An O atom (bonded to 1 In and 2 Ga; 3.75 Å from the defect) at interstitial H (charge -1; as H on metal; nearest metals In at 1.9 Å, In at 2.0 Å, In at 3.6 Å, In at 3.7 Å and In at 3.7 Å) in reduced-density amorphous InGaZnO4 (ρ = 5.53 g cm⁻³) was studied in HSE06 on r²SCAN geometries (remark: such values missed their lab check; a learned potential made the glass; usually not the lowest form at this charge), where its nuclear quadrupole coupling constant C_Q of ¹⁷O equals 5.60 MHz.